Simulation summary

amorphous SiO2 with 4.1 OH per nm², reaction [C4H12NSi]* + Mo(MeCp)(CO)2(NO) → [C4H12NSi]Mo(MeCp)(CO)(NO)* + CO (Mo(MeCp)(CO)2(NO) = dicarbonyl(methylcyclopentadienyl)(nitrosyl)molybdenum) at a full inhibitor layer of bis(dimethylamino)dimethylsilane (bound by SiMe2(NMe2)2 + H* → SiC4H12N* + C2H7N; 2.1 per nm²), less one molecule per cell,, 1.45 nm² cell by r2SCAN+rVV10 (remark: an unconfirmed saddle; one patch of a glass that a learned potential made; the reference layer relaxed to a lower form; the slab has a lower form) → reacting Mo···N separation at the transition state 2.38 Å, reacting Mo···C separation at the transition state 2.37 Å
Cu (110), bare, reaction [C6H6N]* + MoCl5 → Cl* + [C6H6N]MoCl4* at a full inhibitor layer of aniline (bound by aniline → C6H6N* + ½ H2; 3.7 per nm²), 1.08 nm² cell by r2SCAN+rVV10 (remark: an unconfirmed saddle) → reacting Mo···N separation at the transition state 2.78 Å, reacting Mo···Cl separation at the transition state 2.52 Å, reacting Cl···Cu separation at the transition state 3.16 Å, reacting N···Cu separation at the transition state 2.11 Å
clean TiN(100), reaction [C2H6N]* + Mo(cht)(CO)3 → [C2H6N]Mo(cht)(CO)2* + CO (Mo(cht)(CO)3 = tricarbonyl(cycloheptatriene)molybdenum) at a full inhibitor layer of bis(dimethylamino)dimethylsilane (bound by SiMe2(NMe2)2 → SiC4H12N* + C2H6N*; 1.1 per nm²), less one molecule per cell,, 1.78 nm² cell by r2SCAN+rVV10 (remark: a spectator ligand has slipped on or left its metal; an unconfirmed saddle; other bonds change too) → reacting Mo···N separation at the transition state 2.17 Å, reacting Mo···C separation at the transition state 2.81 Å
a-HfO2 with 6.7 F/nm², reaction [C2H6N]* + MoCl5 → Cl* + [C2H6N]MoCl4 at a full inhibitor layer of (dimethylamino)trimethylsilane (bound by SiMe3(NMe2) + F* → C2H6N* + SiC3H9F; 2.5 per nm²), 1.19 nm² cell by r2SCAN+rVV10 (remark: an unconfirmed saddle; one patch of a glass that a learned potential made; the slab has a lower form) → reacting Mo···N separation at the transition state 4.36 Å, reacting Cl···Hf separation at the transition state 3.64 Å, reacting Mo···Cl separation at the transition state 2.40 Å, reacting N···Hf separation at the transition state 4.04 Å